DFT results

[B2GP-PLYP-D3(BJ)//ωB97X-D3(BJ)] gas-phase dissociative ionization e⁻ + IrCp(CO)(OH2) → IrCp(CO)⁺ + H2O + 2 e⁻ (remark: not checked against measurements): thermodynamic threshold (T = 0 K) = 7.88 eV
[r2SCAN-D4//ωB97X-D3(BJ)] gas-phase dissociative ionization e⁻ + SbH2(OiPr) → SbH2 + OiPr⁺ (rearranged) + 2 e⁻ (remark: not checked against measurements): thermodynamic threshold (T = 0 K) = 8.24 eV
[r2SCAN-D4//ωB97X-D3(BJ)] gas-phase dissociative ionization e⁻ + GeMe2Et → GeMe2⁺ + C2H5 + 2 e⁻ (remark: not checked against measurements): thermodynamic threshold (T = 0 K) = 9.59 eV
[r2SCAN-D4//ωB97X-D3(BJ)] electron-induced dipolar dissociation of gaseous SnH2(SiH3) into H⁻ and rearranged SnH(SiH3)⁺ (remark: not checked against measurements): thermodynamic threshold (T = 0 K) = 8.96 eV